{"formula": "CaAuBi", "sg": "F-43m", "case": "r2SCAN structure", "xc": "HSE06", "remark": "without dispersion, so weakly bound layers or chains may lie too far apart; its Fermi surface is small, so slight doping could change this greatly", "G/A (ballistic) across (001) [×10¹⁵ S/m²]": 0.0413, "G/A (ballistic) across (110) [×10¹⁵ S/m²]": 0.0411, "G/A (ballistic) across (111) [×10¹⁵ S/m²]": 0.0392}
{"formula": "SrIn", "sg": "Fdd2", "case": "r2SCAN structure, axes c < a < b", "xc": "HSE06", "remark": "its Fermi surface is small, so slight doping could change this greatly", "G/A (ballistic) across (111) [×10¹⁵ S/m²]": 0.0454}